Computed values

La₃AsTe₂ [#12] | HSE | calculated energy gap 0.00 eV
CaYSc₂Se₄ [#10] | r²SCAN | wavelength of the dip in R(λ) 480 nm | R at the reflectance dip 6 %
La₂Ir₄Ga₃Al [#115] | r²SCAN | Ir–Ga nearest-neighbor distance 2.49 angstrom | Ir–Al nearest-neighbor distance 2.53 angstrom | La–Ga nearest-neighbor distance 3.25 angstrom
TaSbSe₄ [#12] | r2SCAN+rVV10 | cell volume per atom 25.6 Å^3/atom